Simulation summary

Compound; Case; Theory; Remark; Result
β-Si3N4(0001) with 6.0 Si-H and 6.0 NH per nm²; etch step (*N)2(*NH)SiH + H2O(g) → (*N)2SiH(OH)···*NH2 (H2O adding across the Si-N back bond (to *NH)), 1.50 nm² cell; r2SCAN+rVV10; -; "Si-O distance at the transition state (a bond that the reaction forms) 1.89 Å; N-H distance at the transition state (a bond that the reaction forms) 1.30 Å; scissile O–H bond length in the transition structure 1.18 Å; lower bound on the wavenumber of the unstable (imaginary) mode at the TS 1032 cm^-1"
(101) face of α-cristobalite SiO2 carrying 4.9 NH2 per nm²; "etch step (*O)2Si(OH)2 + H2O(g) + H2O(g) → (*O)Si(OH)3 + *OH + H2O(g) (H2O breaking the Si-O back bond, with a second H2O as the proton's relay; once the site has reacted with 1 H2O), 1.63 nm² cell"; r2SCAN+rVV10; the surface is metastable, as it has a lower form; "Si-O distance at the transition state (a bond that the reaction forms) 1.72 Å; O···H distance in the TS, shorter of the two bonds that form 1.02 Å; O-H bond length at the saddle point, longer of two new bonds 1.35 Å; transition-state O-H bond length, shorter of the two bonds broken 1.13 Å; transition-state O-H bond length, longer of the two bonds broken 1.53 Å; scissile Si–O bond length in the transition structure 1.88 Å"